D03 FeCo3 / DFT-PBE / density of states within about 0.4 eV of the Fermi energy 1.248 states/eV per atom / spin polarisation near the Fermi level -75.02 % / G_VRH 69.70 GPa / polycrystalline Young's modulus (Hill) 187.0 GPa / largest on-site spin moment 2.646 Bohr magnetons / mixing energy relative to Fe and Co in the Im-3m structure -36.83 meV per atom
CuPt-ordered InAlP2 (11-20), 12.1 Å film / r2SCAN+SOC (remark: doubtful: it includes the strain energy of another functional's geometry) / E_surf 0.81 J m⁻²
sodium lithium niobium oxide (NaLiNb4O10) [C2/m, monoclinic] / DFT-PBEsol / ρ_calc 4.828 g/cc / mean distance to the closest neighbouring atom 2.067 Å / unit-cell edge length a 8.099 Å / b-axis lattice constant 7.793 Å / cell length c 6.447 Å / angle β between the conventional lattice vectors a and c 108.3 °
alpha-quartz SiO2 (0001) [P3221, trigonal], 9.1 Å film / PW91 / electron affinity χ 4.61 eV; vs expt.: SiO2 (amorphous): electron affinity = 0.9 eV (298 K)
InGa2AlP4 [Amm2] / SCAN (remark: doubtful: it includes the strain energy of another functional's geometry) / ΔEf -0.48 eV per atom
Hf2CSi [Pmn21, orthorhombic] / DFT-PBEsol / density of states within about 0.4 eV of the Fermi energy 0.453 states/eV per atom
Ti-Ga-Al compound Ti2GaAl [Pmmm, orthorhombic], (110)-oriented surface, 6.9 Å film / DFT-PBE / density of states within about 0.2 eV of the Fermi energy 1.171 states/eV per atom
In4AlSb5 [R3m], (11-20) surface, 4.6 Å film / PET-OMat-S (machine-learned potential) / E_surf 0.32 J m⁻²
WMoS2Se2 [Pm], sheet, 1 layer / r2SCAN+D3(BJ) (remark: doubtful) / electron affinity χ 4.36 eV
MoSSe [Imm2, orthorhombic], two-dimensional crystal, 2 layers / PET-OMat-S+D3(BJ) (machine-learned potential) / cleaving energy 0.55 J m⁻²
Mg2InAl3O8 [Cm] / DFT (r2SCAN) / computed bandgap energy 3.52 eV
Ca3BN3 [P4/mmm], (110) surface, 10.1 Å film / HSE06@PBE / computed minimum direct energy gap 1.786 eV